We ran DFT-PBEsol on a (001)-oriented surface of NaCl-type scandium monocarbide (4.6 Å film) and found that its work function is 4.56 eV.